Simulation summary

Within r2SCAN+rVV10, a (111) slab of BaS3 (barium trisulfide) (space group P21212) (S termination above BaS and, on the other side, S termination above Ba) is found to have a mean E_surf of 0.41 J/m^2 and a mean tensile surface stress τ (in-plane average) of 0.2 N/m.

an AgCa2Pd2(001) slab (space group Immm) (Ca termination above Pd2Ag) was studied in r²SCAN, where its surface energy σ equals 0.9 J/m^2.

Measurements on PbZrO3 (Pbam) find a density of 8.3 g/cm³. PbZrO3 (lead(II) zirconate) (space group Pnma) was studied in r²SCAN, where its ΔE_hull equals 46 meV/atom, its cohesive energy equals 6.10 eV/atom, its mass density equals 8.15 g/cm3 and its DFT+SOC formation energy equals -2.633 eV/atom.

A randomly substituted solid solution of Ni0.5Co1.5MnGa (space group Fm-3m) was studied in r²SCAN, where its average first-neighbour Co–Mn interatomic distance equals 2.46 Å, its average first-neighbour Co–Ga interatomic distance equals 2.47 Å, its average first-neighbour Ni–Mn interatomic distance equals 2.49 Å and its average first-neighbour Ni–Ga interatomic distance equals 2.48 Å.

Within r²SCAN, a dilute Al solute in Ta3GaC2 (space group P63/mmc) (remark: it replaces Ga) is found to have a solution energy E_sol at solute saturation of 0.03 eV and a solute relaxation volume of 0.3 Å³ per solute atom.

Within r²SCAN, a CuEuOSe(102) slab (space group P4/nmm) (CuO termination above Se) is found to have a WF of 4.6 eV.

an AuBi2Pd(0001) slab (space group P-3m1) (Bi termination above Pd and, on the other side, Au termination above Bi) was studied in r²SCAN, where its mean E_surf equals 0.82 J/m^2 and its mean tensile surface stress τ (in-plane average) equals 0.9 N/m.

Within HSE, Ga on the Al site neighboring Ca on the Al site in corundum (aluminum(III) oxide) is found to have a pair binding energy (Ca(Al)^2+ + Ga(Al)^0 → (Ca(Al)-Ga(Al))^2+, isolated defects minus complex) of 0.12 eV, a pair binding energy (Ca(Al)^+ + Ga(Al)^0 → (Ca(Al)-Ga(Al))^+, isolated defects minus complex) of 0.05 eV, a pair binding energy (Ca(Al)^0 + Ga(Al)^0 → (Ca(Al)-Ga(Al))^0, isolated defects minus complex) of 0.07 eV and a pair binding energy (Ca(Al)^- + Ga(Al)^0 → (Ca(Al)-Ga(Al))^-, isolated defects minus complex) of 0.02 eV.

Within HSE, a (100) slab of BaSrNb4O12 (SBN50) (space group P4/mmm) (a half layer of O termination above BaNb2O2, from the bulk band edges) is found to have an electron affinity of 4.6 eV.

The (110) surface of Ca2Rh3O8 (space group C2/m) (ending in O over O and Ca, from the bulk band edges) was studied in r²SCAN, where its electron affinity equals 4.9 eV.

Within r2SCAN with HSE06 band edges, YBiO3 (space group R3c) is found to have a p-type doping limit above the VBM of 1.21 eV.

N on S's site in Mg2SeS (space group R-3m) was studied in r2SCAN with HSE06 band edges (remark: further charges may be stable), where its zero-phonon line energy E_ZPL for capture of an electron by the defect with charge 0 equals 2.71 eV, its reorganisation energy λ for electron capture by a centre of charge 0 equals 0.76 eV, its ⟨ħω⟩ (e⁻ capture, initial q = 0) equals 32 meV, its lower bound on the Huang–Rhys factor S for electron capture in charge state 0 equals 23.3, its classical barrier height E_b for radiationless electron capture at defect charge 0 equals 1.27 eV and its emission peak energy for radiative electron capture in charge state 0 equals 1.96 eV.

a Cu2Ti3Zr(100) slab (space group P4mm) (a half layer of Ti2Cu termination above ZrTiCu) was studied in r²SCAN, where its surface energy σ equals 2.2 J/m^2.

Li on Ca's site in Ca3Al2P4 (space group C2/c) (site 8f at 0.12 0.37 0.97, in the growth that favours it most) was studied in r2SCAN with HSE06 band edges, where its defect formation enthalpy with the Fermi energy at midgap equals 0.27 eV.

Within r2SCAN+rVV10, a (011) slab of Rb2ZnI4 (rubidium tetraiodozincate) (space group P21/m) (Rb termination above I) is found to have a surface energy σ of 0.1 J/m^2.

Si on the La site neighboring N on the O site in A-type lanthanum sesquioxide was studied in HSE (remark: N_O–Si_La(+5) may not be converged), where its metastable E(5+/4+) - E_VBM equals 1.85 eV and its metastable E_CBM - E(5+/4+) equals 3.46 eV.